Simulation summary

With rev-vdW-DF2//r2SCAN+rVV10, we obtain for the reaction Ru(tmm)(CO)3 → C7H5O3Ru* + H* (by C-H scission; Ru(tmm)(CO)3 = tricarbonyl(trimethylenemethane)ruthenium) at a full inhibitor layer of butyltrihydroxysilane (bound by Si(nBu)(OH)3 → SiC4H11O3* + ½ H2; 5.1 per nm²) on bare Ru(0001) (1.57 nm² cell) (remark: not checked against measurements; from a constrained structure, not a true saddle; the inhibitors move aside, over an unknown barrier) an energy of the transition state with respect to the separated reactants of 3.90 eV, an energy barrier with respect to the adsorbed state of 4.23 eV and a shift of the transition-state energy by the inhibitor, inhibited less uninhibited surface, each at its best site of 6.93 eV.

With r2SCAN+rVV10, we obtain for the reaction O-[C5H10F3Si]* + Hf(NMe2)4 → O-Hf(NMe2)3* + [C5H10F3Si]NMe2 (Hf(NMe2)4 = tetrakis(dimethylamido)hafnium) at a full inhibitor layer of (dimethylamino)dimethyl(3,3,3-trifluoropropyl)silane (bound by SiMe2(C2H4CF3)(NMe2) + H* → SiC5H10F3* + C2H7N; 1.7 per nm²) on amorphous HfO2 with 6.7×10¹⁴ OH/cm² (slab cell with a surface area of 1.19 nm²) (remark: not checked against measurements; an unconfirmed saddle; one patch of a glass that a learned potential made; other bonds change too) an energy of the transition state with respect to the separated reactants of 0.50 eV and an energy barrier with respect to the adsorbed state of 1.30 eV.

With rev-vdW-DF2//r2SCAN+rVV10, we obtain for the reaction O-H* + Ru(EtCp)2 → O-Ru(EtCp)* + EtCpH (Ru(EtCp)2 = bis(ethylcyclopentadienyl)ruthenium) at a full inhibitor layer of aniline (bound by aniline + OH* → C6H6N* + H2O; 4.3 per nm²) on amorphous InGaZnO4 with 6.9×10¹⁴ OH/cm² (slab cell with a surface area of 1.16 nm²) (remark: not checked against measurements; a higher saddle may lie on the way; one patch of a glass that a learned potential made; the slab has a lower form) an energy of the transition state with respect to the separated reactants of 3.28 eV, an energy barrier with respect to the adsorbed state of 3.95 eV and a shift of the transition-state energy by the inhibitor, inhibited less uninhibited surface, each at its best site of 2.57 eV.

Calculations on the reaction RuCpEt(CO)2 → Ru(C5H5)(CO)2* + Et* (RuCpEt(CO)2 = dicarbonyl(cyclopentadienyl)(ethyl)ruthenium) at a full inhibitor layer of aniline (bound by aniline → C6H6N* + ½ H2; 4.5 per nm²) on bare TiN(100) (1.78 nm² cell) with optB88-vdW//r2SCAN+rVV10 (remark: not checked against measurements; from a constrained structure, not a true saddle; the inhibitors move aside, over an unknown barrier) yield an energy of the transition state with respect to the separated reactants of 3.86 eV, an energy barrier with respect to the adsorbed state of 4.46 eV and a shift of the transition-state energy by the inhibitor, inhibited less uninhibited surface, each at its best site of 4.15 eV.

Calculations on the reaction MoO2Cl2 → MoOCl2* + O* on (2×1) oxygen-covered W(110) surface (½ ML in threefold sites) (slab cell with a surface area of 1.13 nm²) with optB88-vdW//r2SCAN+rVV10 (remark: r2SCAN+rVV10 missed its lab check on barriers; a higher saddle may lie on the way; a structure isn't fully relaxed; the path was followed in a higher electronic state) yield an energy of the transition state with respect to the separated reactants of -1.86 eV.

With optB88-vdW//r2SCAN+rVV10, we obtain for the reaction O-H* + CoCp(CO)2 → O-Co(CO)2* + CpH (CoCp(CO)2 = dicarbonyl(cyclopentadienyl)cobalt) at a full inhibitor layer of acetic acid (bound by AcOH + OH* → C2H3O2* + H2O; 3.4 per nm²) on amorphous SiO2 with 4.1×10¹⁴ OH/cm² (slab cell with a surface area of 1.45 nm²) (remark: not checked against measurements; from a constrained structure, not a true saddle; one patch of a glass that a learned potential made; the slab has a lower form) an energy of the transition state with respect to the separated reactants of 1.90 eV, an energy barrier with respect to the adsorbed state of 2.72 eV and a shift of the transition-state energy by the inhibitor, inhibited less uninhibited surface, each at its best site of 1.10 eV.

With optB88-vdW//r2SCAN+rVV10, we obtain for the reaction [C6H6N]* + Si(OH)(OtBu)3 → OH* + [C6H6N]Si(OtBu)3* (Si(OH)(OtBu)3 = tris(tert-butoxy)(hydroxy)silane) at a full inhibitor layer of aniline (bound by aniline → C6H6N* + ½ H2; 2.6 per nm²) on clean Mo(110) surface (slab cell with a surface area of 1.54 nm²) (remark: not checked against measurements) an energy of the transition state with respect to the separated reactants of 1.37 eV, an energy barrier with respect to the adsorbed state of 2.55 eV and a reaction energy before product desorption, relative to the separated reactants of -0.33 eV.

With optB88-vdW//r2SCAN+rVV10, we obtain for the reaction Ru(tmm)(CO)3 → Ru(tmm)(CO)2* + CO* (Ru(tmm)(CO)3 = tricarbonyl(trimethylenemethane)ruthenium) at a full inhibitor layer of (dimethylamino)trimethylsilane (bound by SiMe3(NMe2) → SiC5H14N* + H*; 2.7 per nm²) on CoSi2(111) terminating in a Si-Co-Si sandwich layer, without adsorbates (slab cell with a surface area of 1.10 nm²) (remark: not checked against measurements; a higher saddle may lie on the way; a spectator ligand has slipped on or left its metal; from a constrained structure, not a true saddle; the top may be a constrained point on the way into the layer) an energy of the transition state with respect to the separated reactants of 1.85 eV, an energy barrier with respect to the adsorbed state of 2.52 eV and a shift of the transition-state energy by the inhibitor, inhibited less uninhibited surface, each at its best site of 3.26 eV.

Calculations on the reaction Ru(dmpd)2 → Ru(dmpd)* + dmpd* (Ru(dmpd)2 = bis(2,4-dimethylpentadienyl)ruthenium) at a full inhibitor layer of aniline (bound by aniline → C6H6N* + ½ H2; 5.4 per nm²), less one molecule per cell, on clean Cu(111) surface (slab cell with a surface area of 1.48 nm²) with optB88-vdW//r2SCAN+rVV10 (remark: not checked against measurements; a surface atom is drawn up, over an unknown barrier; from a constrained structure, not a true saddle; the inhibitors move aside, over an unknown barrier) yield an energy of the transition state with respect to the separated reactants of 2.49 eV, an energy barrier with respect to the adsorbed state of 3.25 eV and a shift of the transition-state energy by the inhibitor, inhibited less uninhibited surface, each at its best site of 1.73 eV.

With r2SCAN+rVV10, we obtain for the reaction Hf(NMe2)4 → C8H23HfN4* + H* (by C-H scission; Hf(NMe2)4 = tetrakis(dimethylamido)hafnium) at a full inhibitor layer of (dimethylamino)trimethylsilane (bound by SiMe3(NMe2) → SiC5H14N* + ½ H2; 2.0 per nm²), less one molecule per cell, on clean Rh(111) surface (slab cell with a surface area of 0.99 nm²) (remark: not checked against measurements; r2SCAN+rVV10's magnetism here may be an artefact) an energy of the transition state with respect to the separated reactants of -0.81 eV, an energy barrier with respect to the adsorbed state of 0.46 eV, a shift of the transition-state energy by the inhibitor, inhibited less uninhibited surface, each at its best site of 2.83 eV and a reaction energy before product desorption, relative to the separated reactants of -1.57 eV.

Calculations on the reaction N-H* + SiCl4 → N-SiCl3* + HCl on amorphous Si3N4, surface groups: 4.3 NH2/nm² + 4.3 NH/nm² (slab cell with a surface area of 1.16 nm²) with r2SCAN+rVV10 (remark: this method missed its lab check on barriers; a lower path may exist; an adduct forms first, over the path's highest saddle; its edge-sharing tetrahedra may be unusually reactive; one patch of a glass that a learned potential made; the slab has a lower form) yield a transition-state energy (relative to the separated reactants, after an earlier step) of -0.38 eV and a transition-state energy of an earlier step on adsorption (relative to the separated reactants) of -0.22 eV.

With r2SCAN+rVV10, we obtain for the reaction Ru(EtCp)* + H2 → RuH(EtCp)* + H* (with that H on an atom that held the fragment) on amorphous Al2O3 carrying chemisorbed O-Ru(EtCp)* (from Ru(EtCp)(dmpd) + O-H*, Hdmpd eliminated), 7.2 OH per nm² (slab cell with a surface area of 1.11 nm²) (remark: not checked against measurements; one patch of a glass that a learned potential made; the slab has a lower form) an energy of the transition state with respect to the separated reactants of 0.61 eV and a reaction energy before product desorption, relative to the separated reactants of 0.09 eV.